We ran SOGGA on In₂Bi₂S₂SeTe₃ in No. 44 (remark: doubtful: it includes the strain energy of another functional's geometry) and found that its energy of formation is -0.11 eV/atom. When In₂Te₃ in No. 167 is calculated with GGA-PBEsol, the energy of formation is -0.20 eV/atom. In the lab, In2Te3 (F-43m) shows a formation enthalpy of -47 kcal/mol (298 K). We ran GGA-PBEsol on Y₄Ga₂N in No. 139 and found that its energy of formation is -0.88 eV/atom. We ran r²SCAN on In₂AlSb₃ in No. 8 (remark: doubtful: it includes the strain energy of another functional's geometry) and found that its energy of formation is 0.03 eV/atom. We ran HSE on Zn₄SSeTe₂ in No. 121 (remark: doubtful: it includes the strain energy of another functional's geometry) and found that its energy of formation is -0.71 eV/atom. When TlAuI₆ in No. 12 is calculated with r2SCAN+SOC (remark: doubtful: it includes the strain energy of another functional's geometry), the energy of formation is -0.36 eV/atom. When Hf₂VSe₆ in No. 148 is calculated with LDA, the energy of formation is -1.12 eV/atom. We ran r²SCAN on Hf3Zr3CoSb2 in P-62m and found that its energy of formation is -0.61 eV/atom. We ran GGA-PBEsol on Ba2MgMoO6 in Fm-3m and found that its energy of formation is -2.79 eV/atom. When Sr₄RhAg₂ in No. 12 is calculated with GGA-PBEsol, the energy of formation is -0.18 eV/atom. When AlGa₄N₃As₂ in No. 1 is calculated with LDA (remark: doubtful: it includes the strain energy of another functional's geometry), the energy of formation is -0.52 eV/atom. We ran GGA-PBEsol on Hf₂Ru₆C in No. 225 and found that its energy of formation is -0.34 eV/atom.